{"formula": "nitrogen interstitial close to the SiO2/Si3N4 interface", "case": "1.2 Å inside a-SiO2 from interface 1, coordinated by 1 N (q = +3) or 3 Si (q = -3)", "xc": "HSE06", "remark": "one site in one model; its rebonding leaves an atom further out short of a bond; the defect moves or rebonds away from this site; not converged with the cell's size; its depth differs with its charge; this method missed its lab check; includes rebonding", "vertical charge transition level above the VBM of amorphous Si3N4 (charge +2 → +1) [eV]": 2.25, "relaxation energy after the vertical transition from charge +2 to +1 [eV]": 1.96, "mass-weighted atomic displacement on charge capture or emission, ΔQ (+2/+1) [amu^½ Å]": 21.2}